First-principles data

According to r²SCAN+U, La$_{2}$NiO$_{3}$(O$_{2}$) (Cc, no. 9) has a magnetic moment per atom of 0.0 μB per atom.